transition-state theory on optB88-vdW//r²SCAN+rVV10 predicts that the reaction [C5H7O2]* + Ru(tmm)(CO)3 → [C5H7O2]Ru(tmm)(CO)2* + CO (Ru(tmm)(CO)3 = tricarbonyl(trimethylenemethane)ruthenium) at a full inhibitor layer of acetylacetone (enol) (bound by Hacac → C5H7O2* + H*; 2.6 per nm²) on bare C54-phase TiSi2(001) (1.57 nm² cell, gas at 10 Pa) (remark: not checked against measurements; a higher saddle may lie on the way; from a constrained structure, not a true saddle; the slab has a lower form; with estimated vibrations) has an Arrhenius activation energy of the reaction from the adsorbed state at 250 °C of 2.69 eV, a log k (base 10, k in s⁻¹) for the surface reaction from the adsorbed state at 250 °C of -14.5 and a log10 of the reaction probability at 250 °C of -25.9.